According to optPBE-vdW, monoclinic Mo3 S4 Ta1 Te4 (Pm) (remark: doubtful: it includes the strain energy of another functional's geometry) has a formation energy of -0.6 eV per atom.
According to revTPSS, trigonal Au1 Ni7 Sn8 (P-3m1) (remark: doubtful: it includes the strain energy of another functional's geometry) has a formation energy of -0.3 eV per atom.
According to PET-OMat-S (machine-learned potential), tetragonal Au1 Mg1 Zr1 (P4/nmm) has a formation energy of -0.4 eV per atom.
At the PBEsol level, tetragonal Al1 C1 Ni2 Ru1 (P4/mmm) shows a formation energy of -0.2 eV per atom.
According to LDA, Al3BNP3 (Cm) (remark: doubtful: it includes the strain energy of another functional's geometry) has a formation energy of -0.5 eV per atom.
According to r2SCAN, cubic Fe1 N2 Ti7 (Fm-3m) (remark: not the ground state) has a formation energy of -0.8 eV per atom.
According to optB88-vdW, tetragonal Ir1 Ti5 (P4/mmm) (remark: doubtful: it includes the strain energy of another functional's geometry) has a formation energy of -0.3 eV per atom.
According to r²SCAN+rVV10, Zr3Ni4Zn2 (C2/m) has a formation energy of -0.4 eV per atom.
According to WC, Mg3Zn4S5Se2 (R3m) (remark: doubtful: it includes the strain energy of another functional's geometry) has a formation energy of -1.1 eV per atom.
According to r²SCAN+D4, C6H6BrN (P21/m) (remark: doubtful: it includes the strain energy of another functional's geometry) has a formation energy of -0.1 eV per atom.
At the BLYP level, Lu2IrCo (P4/mmm) (remark: doubtful: it includes the strain energy of another functional's geometry) shows a formation energy of -0.7 eV per atom.
According to optB86b-vdW, trigonal As2 Hf1 Pb2 Zr3 (P3m1) has a formation energy of -0.6 eV per atom.
According to HSE06, cubic Cd1 K1 Rb1 Te1 (F-43m) has a formation energy of -0.7 eV per atom.
According to PBEsol, tetragonal B2 Fe1 W2 (P4/mbm) has a formation energy of -0.4 eV per atom.
At the LDA level, BaIn6Pb2 (P4/mmm) shows a formation energy of -0.2 eV per atom.
According to TM, rhombohedral Ir4 Mo1 Ti3 (R-3m) (remark: doubtful: it includes the strain energy of another functional's geometry) has a formation energy of -0.6 eV per atom.
At the r2SCAN level, rhombohedral As1 Ga4 In3 P6 (R3m) shows a formation energy of -0.4 eV per atom.
At the PBEsol level, CsPbI2Br (Pmmm) shows a formation energy of -1.2 eV per atom.
At the PET-MAD-S 1.6 (machine-learned potential) level, monoclinic As4 Ca1 Sr2 Tl2 (C2/m) shows a formation energy of -0.8 eV per atom.
According to PBEsol, orthorhombic Cs2 Pd1 Se2 (Immm) has a formation energy of -0.9 eV per atom.
At the HSE06 level, BaCu2Se4 (I41/a) (remark: doubtful: it includes the strain energy of another functional's geometry) shows a formation energy of -0.7 eV per atom.
At the SCAN level, cubic B1 Pt6 Y2 (Fm-3m) (remark: doubtful: it includes the strain energy of another functional's geometry) shows a formation energy of -1.1 eV per atom.
According to r2SCAN, tetragonal Gd1 Ge1 Ru2 Si1 (I4mm) has a formation energy of -0.8 eV per atom.
According to r2SCAN, tetragonal Ag2 Pb2 Y1 (I4/mmm) has a formation energy of -0.1 eV per atom.